First-principles data

## BaVO3Cl (Pnma, orthorhombic), hole transport
HSE06 + spin-orbit coupling results
Seebeck coefficient at 900 K and a carrier concentration of 1e+18 cm⁻³: 791 μV K⁻¹
Seebeck coefficient at 900 K and a carrier concentration of 1e+19 cm⁻³: 593 μV K⁻¹
Seebeck coefficient at 900 K and a carrier concentration of 1e+20 cm⁻³: 394 μV K⁻¹
Seebeck coefficient at 900 K and a carrier concentration of 1e+21 cm⁻³: 195 μV K⁻¹

## Pb4ZrTi3O12 (I4mm), electrons
HSE06 + spin-orbit coupling results
Seebeck coefficient at 900 K and a carrier concentration of 1e+18 cm⁻³: -718 μV K⁻¹
Seebeck coefficient at 900 K and a carrier concentration of 1e+19 cm⁻³: -519 μV K⁻¹
Seebeck coefficient at 900 K and a carrier concentration of 1e+20 cm⁻³: -322 μV K⁻¹
Seebeck coefficient at 900 K and a carrier concentration of 1e+21 cm⁻³: -129 μV K⁻¹

## Ag2HfTeO6 (R3), holes
r2SCAN + spin-orbit coupling results
remark: The undoped crystal's own electrons and holes change the coefficient by 10 μV/K or more up to 10¹⁹ per cm³ at 900 K, and the second set's often at heavier doping and lower temperature too. Those values, of which some even have their sign reversed, hang on the gap, and on giving electrons and holes the same relaxation time. r2SCAN usually makes a gap too narrow. HSE06 gives these bands a gap of 2.31 eV
Seebeck coefficient at 900 K and a carrier concentration of 1e+18 cm⁻³: -12 μV K⁻¹
Seebeck coefficient at 900 K and a carrier concentration of 1e+19 cm⁻³: 640 μV K⁻¹
Seebeck coefficient at 900 K and a carrier concentration of 1e+20 cm⁻³: 462 μV K⁻¹
Seebeck coefficient at 900 K and a carrier concentration of 1e+21 cm⁻³: 263 μV K⁻¹

## ZrCoP (Pnma, orthorhombic), negative charge carriers (e⁻)
r2SCAN + spin-orbit coupling results
remark: The undoped crystal's own electrons and holes change the coefficient by 10 μV/K or more up to 10²⁰ per cm³ at 300 K, up to 10²¹ at 600 K and up to 10²¹ at 900 K, and the second set's often at heavier doping and lower temperature too. Those values hang on the overlap, and on giving electrons and holes the same relaxation time. r2SCAN can close a real gap. HSE06 gives these bands no gap
Seebeck coefficient at 900 K and a carrier concentration of 1e+18 cm⁻³: -29 μV K⁻¹
Seebeck coefficient at 900 K and a carrier concentration of 1e+19 cm⁻³: -30 μV K⁻¹
Seebeck coefficient at 900 K and a carrier concentration of 1e+20 cm⁻³: -33 μV K⁻¹
Seebeck coefficient at 900 K and a carrier concentration of 1e+21 cm⁻³: -60 μV K⁻¹

## TlIO4 (I41/a, tetragonal), hole transport
r2SCAN + spin-orbit coupling results
Seebeck coefficient at 900 K and a carrier concentration of 1e+18 cm⁻³: 818 μV K⁻¹
Seebeck coefficient at 900 K and a carrier concentration of 1e+19 cm⁻³: 619 μV K⁻¹
Seebeck coefficient at 900 K and a carrier concentration of 1e+20 cm⁻³: 420 μV K⁻¹
Seebeck coefficient at 900 K and a carrier concentration of 1e+21 cm⁻³: 220 μV K⁻¹

## ZnBeSe2 (Cm, monoclinic), negative charge carriers (e⁻)
r2SCAN + spin-orbit coupling results
Seebeck coefficient at 900 K and a carrier concentration of 1e+18 cm⁻³: -621 μV K⁻¹
Seebeck coefficient at 900 K and a carrier concentration of 1e+19 cm⁻³: -425 μV K⁻¹
Seebeck coefficient at 900 K and a carrier concentration of 1e+20 cm⁻³: -243 μV K⁻¹
Seebeck coefficient at 900 K and a carrier concentration of 1e+21 cm⁻³: -103 μV K⁻¹

## CsLuW2O8 (P2/c), holes
r2SCAN + spin-orbit coupling results
remark: The holes are so heavy that they may hop rather than move in bands, which the calculation assumes
Seebeck coefficient at 900 K and a carrier concentration of 1e+18 cm⁻³: 862 μV K⁻¹
Seebeck coefficient at 900 K and a carrier concentration of 1e+19 cm⁻³: 664 μV K⁻¹
Seebeck coefficient at 900 K and a carrier concentration of 1e+20 cm⁻³: 465 μV K⁻¹
Seebeck coefficient at 900 K and a carrier concentration of 1e+21 cm⁻³: 267 μV K⁻¹

## BaSr(SeO4)2 (R-3, rhombohedral), negative charge carriers (e⁻)
r2SCAN + spin-orbit coupling results
Seebeck coefficient at 900 K and a carrier concentration of 1e+18 cm⁻³: -562 μV K⁻¹
Seebeck coefficient at 900 K and a carrier concentration of 1e+19 cm⁻³: -365 μV K⁻¹
Seebeck coefficient at 900 K and a carrier concentration of 1e+20 cm⁻³: -179 μV K⁻¹